{"compound": "tetragonal LiYS2", "space_group": "No. 123", "method": "DFT (r2SCAN)", "lattice constant a [Å]": 3.910, "lattice constant c [Å]": 5.298, "theoretical density [g/cm3]": 3.280, "mean distance to the closest neighbouring atom [Å]": 2.649}
{"compound": "cubic Nb6WAl", "space_group": "No. 200", "method": "DFT (r2SCAN)", "volume per atom [Å3/atom]": 18}
{"compound": "tetragonal cobalt distannide (CoSn2)", "space_group": "No. 140", "system": "-3% uniaxial deformation along [110]", "method": "hybrid DFT (HSE06)", "calculated band gap [eV]": 0.0}
{"compound": "monoclinic CuPdAg4", "space_group": "No. 12", "method": "hybrid DFT (HSE06)", "average DOS within approximately ±0.2 eV of the Fermi level [states/eV per atom]": 0.262}